Simulation summary

Compound; Space group; Theory; Electron occupation of the 5d subshell per lanthanum atom; Barycentre of the filled part of the La 5d band referenced to the Fermi energy [eV]; Electron occupation of the 4f subshell per lanthanum atom; Barycentre of the filled part of the La 4f band referenced to the Fermi energy [eV]; Electron occupation of the 3d subshell per zinc atom; Barycentre of the filled part of the Zn 3d band referenced to the Fermi energy [eV]
La8ZnGa2; C2/m; r2SCAN; 2.3; -1.16; 0.1; -0.76; 9.9; -7.16